We ran r2SCAN+rVV10 on the hexagonal Mg (10-11)/orthorhombic Ca2Si (001) interface and found that its smallest cross-interface atomic separation is 2.81 Å and its interface dipole (ID) is 1.49 eV.
We ran r2SCAN with HSE06 band edges on a Be contact on ZnO (10-10) (remark: this method failed its lab check) and found that its barrier height ΦBn is -0.31 eV and its barrier height ΦBp is 2.81 eV.
When the monoclinic Ni3Sn4 (001)/tetragonal Ni3P (100) interface is calculated with r2SCAN+rVV10, the ideal work of separation (W_sep) is 2.75 J m-2, the smallest cross-interface atomic separation is 2.24 Å and the work function difference (Ni3Sn4 minus Ni3P) is -0.32 eV.
We ran r2SCAN+rVV10 on P-3m1 CaI2(0001) on F-43m AlAs(110) and found that its ideal work of separation (W_sep) is 0.18 J m-2, its smallest cross-interface atomic separation is 3.89 Å and its interface dipole (ID) is -0.21 eV.
We ran r²SCAN on a TiZn2 contact on β-Ga2O3 (001) and found that its energy per unit interface area is -1.02 J m-2.
We ran r²SCAN on HfO2 covered by crystalline HfAlC2, interfacial oxygen 7 nm⁻² (remark: a learned potential made the glass; this method failed its lab check) and found that its metal gate effective work function is 4.680 eV.
When HfO2 covered by crystalline HfZrC2, interfacial oxygen 4.5 nm⁻² is calculated with r2SCAN with HSE06 band edges (remark: a learned potential made the glass; doubtful), the barrier height ΦBp is 4.594 eV.
We ran r²SCAN on Y substituting for Pt at the PtSi(110)/Si(111) interface (incorporated dose: 1.3x10^14 at/cm2) (remark: another sort of site lies lower; a lone dopant may differ; an idealized interface; this method failed its lab check) and found that its site energy w.r.t. the main interface site (substitutional, bulk-like Si) is 3.75 eV, its relative defect energy of X_Si in the interface, referred to the main interface site is -0.63 eV, its substitutional impurity energy on the platinum site in the second atomic plane of PtSi, referenced to the principal interface site is 0.00 eV, its dopant energy on the Si sublattice deep inside PtSi, relative to the primary interface site is 0.47 eV and its dopant energy on the Pt sublattice deep inside PtSi, relative to the primary interface site is 1.70 eV.
We ran a dielectric-dependent hybrid + spin-orbit coupling on β-Al1.5In0.25Ga0.25O3/β-Al1.25Ga0.75O3 on β-Al1.25Ga0.75O3(010) and found that its ΔEc (β-Al1.25Ga0.75O3 relative to β-Al1.5In0.25Ga0.25O3) is 0.416 eV, its calculated Eg(β-Al1.5In0.25Ga0.25O3) is 6.444 eV and its calculated Eg(β-Al1.25Ga0.75O3) is 6.737 eV.
We ran r2SCAN with HSE06 band edges on Ni2B on AlGaN2(10-10) (remark: this method failed its lab check) and found that its barrier height ΦBn is 1.94 eV and its barrier height ΦBp is 2.25 eV.
We ran r2SCAN+rVV10 on the cubic HfO2 (110)/bcc W (110) interface (remark: it rests on a soft mode; an idealized interface; this method failed its lab check) and found that its inverse interface capacitance 1/Ci (ions relaxed) is -0.7 m²/F and its extra SiO₂-equivalent thickness with electronic and lattice screening is -0.2 Å.
We ran dielectric-dependent PBE0 on amorphous Al0.9Ge0.1O1.55 on SiGe3 (remark: a learned potential made the glass; this method failed its lab check) and found that its calculated band gap of the dielectric is 7.010 eV.
We ran r2SCAN with hybrid band edges on amorphous Zr0.7Nb0.3O1.31N0.56 on GaN (remark: a learned potential made the glass; this method failed a lab check: barrier for electrons) and found that its ΔEc (Zr0.7Nb0.3O1.31N0.56 relative to GaN) is 0.121 eV.
We ran r2SCAN with HSE06 band edges on a ScGa2 contact on c-BN (110) (remark: this method failed its lab check) and found that its barrier height ΦBn is 2.90 eV and its barrier height ΦBp is 2.89 eV.
We ran r2SCAN+rVV10 on Pm-3m YAg(100) on P4mm BaTiO3(100) (remark: this method failed a lab check: work of separation) and found that its ideal work of separation (W_sep) is 3.02 J m-2.
We ran r2SCAN+rVV10 on the orthorhombic ThS2 (001)/rhombohedral Sb2Te2Se (0001) interface and found that its ideal work of separation (W_sep) is 0.48 J m-2, its smallest cross-interface atomic separation is 3.34 Å and its interface dipole (ID) is 0.49 eV.